DFT results

Task: estimate the r²SCAN result for interstitial O near the interface of Al2O3 on As-terminated In0.5Ga0.5As(001) (0.0 Å into the amorphous Al2O3 from interface 1, the upper As-terminated (001) face of In0.5Ga0.5As against Al2O3, bonded to 2 Al + 1 Ga at charge 0, bonded to 2 Al at charge -2) (remark: one site in one model; one charge is only metastable; the glass itself may hold the carrier; the defect moves or rebonds away from this site; the same calculation in HSE06 missed its lab check).
Answer: 0/-2 trap level above the In$_{0.5}$Ga$_{0.5}$As valence band edge 0.79 eV